Computed values

[optB88-vdW//rev-vdW-DF2] atomic H coadsorbed with a pre-existing O adlayer (5.9 atoms nm⁻²) on Si-terminated Mo3Si(110), supercell area of 1.35 nm² (remark: the same calculation in rev-vdW-DF2 missed its lab check on clean surfaces): formation energy E_f with respect to gaseous H2 = -0.06 eV, E_ads − E_ads(clean surface), positive if weaker = -0.03 eV
[DFT-r2SCAN] O vacancy near the interface of nitrided SiO2 on 4H-SiC(11-20), 0.6 Å into the amorphous SiO2 from interface 1, at a site bonded to 2 Si, Fermi level at the VBM of 4H-SiC, against O2 molecules (remark: one site in one model; the defect moves or rebonds away from this site; not checked against measurements): defect formation energy in charge state -2 = 13.26 eV
[optB88-vdW//rev-vdW-DF2] Ir(C2H4)2Cp adsorbed on Ir(211) (remark: the same calculation in rev-vdW-DF2 missed its lab check; an adsorbate's ring lies on the surface, and has nearly left its metal; some starts fell apart, so it may be short-lived): formation energy (against Ir(C2H4)2Cp(g)) = -4.73 eV, formation energy, ΔE_form, using solid Ir, CH4 gas and H2 gas as references = 6.02 eV
[r2SCAN+rVV10//rev-vdW-DF2] CH3O on the hfac-covered Rh(111) surface (1.3 hfac nm⁻²), 1.57 nm² cell, hfac: hexafluoroacetylacetonate (remark: the same calculation in rev-vdW-DF2 missed its lab check on clean surfaces; the slab's lower magnetic state isn't used): formation energy taking CH4(g), H2O(g) and H2(g) as reference states = 0.64 eV